DFT results

Formula; Symmetry; Case; Theory; Result; expt.
CaMg2FeH8; P-3m1, #164; -; r2SCAN; "density ρ 2.42 g/cm3; ΔE vs. competing phases 6 meV per atom; cohesive energy per atom 2.82 eV per atom"; -
CaPb2TeO6; R-3, #148; -; r2SCAN; "density ρ 7.84 g/cm3; ΔE vs. competing phases 6 meV per atom; cohesive energy per atom 4.43 eV per atom"; CaPb2TeO6 (monoclinic): density = 7.888 g/cm³ (X-ray density)
ordered Cs0.5Rb0.5CdI3; P63/mmc, #194; -; r²SCAN+rVV10; "density ρ 4.83 g/cm3; ΔE vs. competing phases 41 meV per atom; cohesive energy per atom 2.40 eV per atom"; -
Ni6SeO8; Fm-3m; -; r²SCAN+U; "density ρ 6.20 g/cm3; ΔE vs. competing phases 167 meV per atom"; -
OsNb4N3H2; P63/mmc, #194; treated as non-magnetic; r2SCAN; "density ρ 10.01 g/cm3; cohesive energy per atom 6.10 eV per atom; electronic DOS g(EF) 0.09 per eV per atom"; -
CaLu3HfN5; Cm, #8; -; r2SCAN; "density ρ 10.27 g/cm3; ΔE vs. competing phases 24 meV per atom; cohesive energy per atom 6.48 eV per atom"; -
CrVO3F; Amm2; -; PBE+U; density ρ 4.32 g/cm3; -
RaCl2 (radium chloride); P-3m1, #164; -; PBE; "density ρ 3.58 g/cm3; cohesive energy per atom 3.84 eV per atom"; RaCl2 (monoclinic): density = 4910 kg/m³ (298 K)